Simulation summary

BEEF-vdW gives tetragonal Ir$_4$Fe$_3$Cr (space group I4/mmm, tetragonal) a DOS within ~0.2 eV of E$_F$ of 1.087 states/eV per atom, a spin polarization near the Fermi level of 2.24 % and a highest spin magnetic moment among all atomic sites of 2.410 Bohr magnetons.

hybrid DFT (HSE06) predicts that Sc$_\text{Ta}$ in tetragonal PdTa (space group P4/nmm, tetragonal) (1 out of 16) has a DOS within ~0.4 eV of E$_F$ of 0.356 states/eV per atom.

WC gives TiRuFeGe (space group F-43m) a calculated HOMO-LUMO energy gap ΔE$_{HL}$ of 0.090 eV.

vdW-DF2 predicts that the (110) surface of PtPd2Cu (space group Cmcm) (10.8 Å film) has a calculated band-gap energy of 0.00 eV.

rev-vdW-DF2 gives monoclinic ZnSn$_3$Mg$_2$O$_6$ (space group Pm, monoclinic) a calculated widest DOS gap near the Fermi level E$_F$ of 1.393 eV and a calculated HOMO-LUMO energy gap ΔE$_{HL}$ of 1.393 eV.

HSE06+D3 gives a sheet of ZrSe2I2 (space group C2/m) (3 layers) a VBM depth below vacuum of 6.30 eV.

HSE03 predicts that the (010) surface of Pd2Bi (space group Cmc21) (18.2 Å film) has a calculated band-gap energy of 0.00 eV. Experimentally, bulk Pd2Bi (phase not stated) has a band gap of 0 eV (a metal, no gap).

PET-MAD-S 1.6 (machine-learned potential) predicts that tetragonal VTlK$_2$Se$_4$ (space group I$\bar{4}$2m, tetragonal) has an E$_{form}$ of -1.06 eV atom⁻¹.